When a P atom (bonded to 3 H, and to Al of the surface) of intact adsorbed PH3 on bare Al(111) surface (at a coverage of 0.91/nm²) is calculated with r2SCAN ΔSCF on r2SCAN+rVV10 geometries (remark: not checked against measurements), the P 2p3/2 binding energy shift relative to P bonded to 3 H in gas-phase PH3, with the work function of the adsorbate-free surface added is -1.58 eV, the initial-state contribution to ΔCEBE(P 2p3/2) w.r.t. P bonded to 3 H in an isolated PH3 molecule, with the work function φ of the adsorbate-free slab added is 1.65 eV and the screening contribution ΔE_scr to the P 2p3/2 XPS shift from P with 3 H nearest neighbours in PH3 vapour, after adding the surface's pre-adsorption work function is -3.23 eV.
We ran r2SCAN + Boltzmann transport with a constant relaxation time on Sc2Ni (space group Fd-3m) (r2SCAN structure) (remark: this method missed its lab check on Hall coefficients for a constant mean free path) and found that its 295 K ordinary Hall coeff. (low field, − for electrons, + for holes) is 11.7 ×10⁻¹⁰ m³/C.
We ran DFT (r2SCAN) on Pnma Rh2Si(010) with one adsorbed N atom per cell (in-plane cell area 80 Å²) and found that its mean Rh-N bond length between added atoms and substrate is 1.90 Å.
We ran r2SCAN ΔSCF on r2SCAN+rVV10 geometries on a C atom (in C9H24HfN3; bonded to 3 H and C; one of 3 alike) of the adsorbed product of the step O-H* + Hf(NEtMe)4 → O-Hf(NEtMe)3* + HNEtMe on hydroxylated bixbyite In2O3(111), with 3.4 bridging OH per nm² (coverage 0.56 per nm²) (remark: not checked against measurements; the product may have lower forms) and found that its carbon 1s core-electron binding energy shift (ΔCEBE) from the C site with 3 H and one C as bonded neighbours in an isolated TEMAH molecule is -1.41 eV, its initial-state part of the C 1s shift (relative to C bonded to 3 H and C in gaseous Hf(NEtMe)4) is -0.42 eV and its final-state (screening) part of the C 1s shift (relative to C bonded to 3 H and C in gaseous Hf(NEtMe)4) is -0.99 eV.
When the reaction MoO2Cl* → MoOCl* + O* on Mo(110) is calculated with harmonic transition-state theory on r2SCAN+rVV10//rev-vdW-DF2 (remark: the same calculation in rev-vdW-DF2 missed its lab check on barriers), the log10(kf/s⁻¹) at 200 °C is 8.7, the log10(kf/s⁻¹) at 300 °C is 9.4, the log10(kf/s⁻¹) at 400 °C is 9.9 and the log10 kb (s⁻¹ per site, unit coverages) at 300 °C is 4.2.
When the first transition state in the aqueous cleavage of the Zn-O bond of Zn(OH)(H2O)2-OGa(OH)2(H2O) (a cluster model of an oxide of In, Ga, Zn or Sn, such as IGZO or ITO) by HF (3 further explicit waters, etchant at 1 mol/L, a path on which the metal first binds the new group; at this point: Zn-F forms) is calculated with ωB97M-V/SMD//B3LYP-D4, the WBI(Zn–O_leaving) is 0.17, the central Zn atomic charge (IAO) is 1.57 e, the IAO charge q(O) of the leaving atom is -0.97 e and the WBI(Zn–F, forming) is 0.03.
When interstitial C in monoclinic HfO2 (space group P21/c, monoclinic) (charge +4, C1 symmetry, local vibrational mode: the 3rd highest of 4) is calculated with PBEsol at r2SCAN's lattice (remark: its lab check passed, but had no case like this; the structure may be metastable in r2SCAN), the harmonic wavenumber ν̃ is 963 1/cm.
When Cu3Ti-type SnCu3 ((100) top surface, current along [001], single crystal, fully diffuse surfaces, setting with a < b) is calculated with r2SCAN + a Boltzmann size-effect model (remark: not checked against measurements; its bulk resistivity comes from a calculation that missed its lab check), the resistivity of a 5 nm wide square wire at 295 K is 26.8 μΩ cm, the resistivity of a 10 nm wide square wire at 295 K is 17.0 μΩ cm and the resistivity of a 20 nm wide square wire at 295 K is 11.8 μΩ cm.
When interstitial O neighboring a substitutional Sb atom in Si (charge +1, C1 but nearly Cs symmetry, atom: the defect's O, with 2 Si as neighbours) is calculated with DFT (r2SCAN), the on-site force constant along the stiffest axis (all other atoms fixed) is 64.7 eV/Å², the self-force constant along the middle principal axis with the rest of the lattice frozen is 1.36 eV/Å² and the smallest eigenvalue of the on-site force-constant matrix with all other atoms held fixed is 0.88 eV/Å².
When a Cr substitutional on Ga in ZnGaInO4 (space group P2/m, monoclinic) (Ga and Zn ordered in rows, charge +2, spin 1/2, about Cs symmetry, nucleus: Zn with 4 O at 1.95 to 2.02 Å, 3.31 Å from the atom with the most spin, mean of 2 alike) is calculated with hybrid DFT (HSE06) (remark: the isotropic part lacks core polarization), the smallest-magnitude principal value of the ⁶⁷Zn hyperfine tensor is 2.64 MHz, the principal component of A(⁶⁷Zn) with the second-largest absolute value is 2.82 MHz and the ⁶⁷Zn principal hyperfine coupling constant (largest in magnitude) is 3.46 MHz.
When the Y–Cs pair (neutral atoms, isolated) (putative electronic ground state) is calculated with scalar-relativistic r2SCAN, the ΔE from the lowest to the next-lowest electronic configuration found at R = 2 Å is 0.15 eV, the ΔE from the lowest to the next-lowest electronic configuration found at R = 2.2 Å is 0.36 eV, the ΔE from the lowest to the next-lowest electronic configuration found at R = 2.4 Å is 0.44 eV, the ΔE from the lowest to the next-lowest electronic configuration found at R = 2.6 Å is 0.57 eV, the ΔE from the lowest to the next-lowest electronic configuration found at R = 2.8 Å is 0.54 eV and the ΔE from the lowest to the next-lowest electronic configuration found at R = 3 Å is 0.48 eV.
We ran DFT (r2SCAN) on F on O's site next to interstitial H in cubic Y2O3 (space group Ia-3) (charge 0, atom: O with 4 Y at 2.19 to 2.35 Å, 4.6 Å from the defect) and found that its ground-state q_Bader(O) is -1.46 e and its shift in the QTAIM atomic charge of O from its value in the defect-free crystal is 0.01 e.
When the reaction O-H* + AlMe2(OiPr) → O-AlMe2* + iPrOH (AlMe2(OiPr) = isopropoxodimethylaluminium) at a full inhibitor layer of bis(dimethylamino)dimethylsilane (bound by SiMe2(NMe2)2 + H* → SiC4H12N* + C2H7N; 1.8 per nm²), less one molecule per cell, on amorphous Al2O3 with 7.2×10¹⁴ OH/cm² (1.11 nm² surface unit cell, gas-phase pressure of 10 Pa) is calculated with transition-state theory on r2SCAN+rVV10 (remark: not checked against measurements; one patch of a glass that a learned potential made; the slab has a lower form; with estimated vibrations), the log₁₀ of the net reaction rate per surface site (s⁻¹) at 150 °C, side reactions ignored is 3.0, the log₁₀ of the net reaction rate per surface site (s⁻¹) at 250 °C, side reactions ignored is 4.3 and the log₁₀ of the net reaction rate per surface site (s⁻¹) at 350 °C, side reactions ignored is 4.3.
When the W/W via interface, bcc (110) on both sides, with 3.5 C atoms/nm² at the interface (stack order bottom → top, close-packed rows ∥) is calculated with LAK + Landauer transport (remark: the same calculation in r2SCAN missed its lab check on sharp joins of pure metals; an idealized interface), the area-normalized resistance is 0.619 fΩ m², the average reflection probability R is 30.1 % and the Landauer conductance per unit area is 0.4866 ×10¹⁵ S/m².
We ran scalar-relativistic ωB97M-V on the H–Ti pair (neutral atoms, isolated) (lowest state found, referenced to the free atoms) (remark: not checked against measurements) and found that its interaction potential at an internuclear distance of 0.6 Å is 38.34 eV, its interaction potential at an internuclear distance of 0.7 Å is 22.64 eV, its interaction potential at an internuclear distance of 0.8 Å is 13.71 eV, its interaction potential at an internuclear distance of 0.9 Å is 8.228 eV, its interaction potential at an internuclear distance of 1 Å is 4.666 eV and its interaction potential at an internuclear distance of 1.1 Å is 2.241 eV.
We ran rev-vdW-DF2//r2SCAN+rVV10 on HCl adsorbed on a free monolayer of MoS2, with one top S in 16 missing (coverage 0.72 per nm², intact) (remark: not checked against measurements) and found that its E_ads (negative for stable adsorption) is -0.23 eV.
When gaseous CrO2Br⁺ (singlet, cation of: bromodioxochromium) is calculated with ωB97X-D3(BJ) (remark: a ground state's spin is unsure), the harmonic wave number ν̃ of vibration 1 of 6 in order of increasing energy is 206 1/cm, the harmonic wave number ν̃ of vibration 2 of 6 in order of increasing energy is 224 1/cm, the harmonic wave number ν̃ of vibration 3 of 6 in order of increasing energy is 372 1/cm, the harmonic wave number ν̃ of vibration 4 of 6 in order of increasing energy is 498 1/cm, the harmonic wave number ν̃ of vibration 5 of 6 in order of increasing energy is 1166 1/cm and the harmonic wave number ν̃ of vibration 6 of 6 in order of increasing energy is 1194 1/cm.
When the gas-phase electron-impact dissociative ionization e + MoI2 → MoI⁺ + I + 2e is calculated with PBE0-D3(BJ)//ωB97X-D3(BJ) (remark: not checked against measurements; includes a large, rough spin-orbit shift), the reaction threshold energy from thermochemistry at 0 K is 10.41 eV.
When the gas-phase ion-pair formation e⁻ + SiBr(OMe)2 → SiBr(OMe)⁻ + OCH3⁺ (rearranged) + e⁻ is calculated with CCSD(T)//ωB97X-D3(BJ) (remark: not checked against measurements), the reaction threshold energy from thermochemistry at 0 K is 9.46 eV.
When Ir on C's site in C (space group Fd-3m) (charge +1, no free-carrier scattering) is calculated with PBEsol (partly with r2SCAN force constants) + T-matrix and Boltzmann transport (remark: the same calculation in r2SCAN missed its lab check on dopants that give free carriers; rough, as it's largely extrapolated to long waves; from a small supercell, whose images affect the defect strongly), the phononic thermal conductivity at 300 K with 1 × 10²¹ defects per cubic centimetre is 92.0 W/(m·K).
When the reaction HI* + O* → OH* + I* on Si-terminated hexagonal MoSi2(10-11) is calculated with r2SCAN+rVV10//rev-vdW-DF2 (remark: not checked against measurements; the surface itself rearranges), the ΔEr (each adsorbed species calculated separately) is -1.63 eV.
We ran DFT (r2SCAN) on Si on the Ni site at the Σ3 (112)[1-10] symmetric tilt grain boundary of CsCl-type NiAl (with 4.98 solute atoms per square nanometre) (remark: the solute changed the boundary's structure) and found that its shortest Si–Ni interatomic distance is 2.27 Å, its shortest Si–Al interatomic distance is 2.47 Å, its net Bader charge of the Si solute atom is -1.39 e and its extra boundary-normal displacement of the grains compared with the clean boundary (positive = expansion) is 0.22 Å.
When the gas-phase reaction SiF3(dmp) → SiF3 + dmp (dmp: 3-dimethylaminopropyl) is calculated with a collision-limit estimate on CCSD(T)//PBE0-D3(BJ) (remark: not checked against measurements), the log10 of an upper bound on the high-pressure rate constant in s⁻¹ at 200 °C is -26.4, the log10 of an upper bound on the high-pressure rate constant in s⁻¹ at 300 °C is -18.1 and the log10 of an upper bound on the high-pressure rate constant in s⁻¹ at 400 °C is -12.2.
We ran scalar-relativistic PBE0 on the Ti–Cu pair (neutral atoms, isolated) (lowest state found, referenced to the free atoms) (remark: not checked against measurements) and found that its interaction potential at an internuclear distance of 1.8 Å is 0.804 eV and its interaction potential at an internuclear distance of 2 Å is -0.700 eV.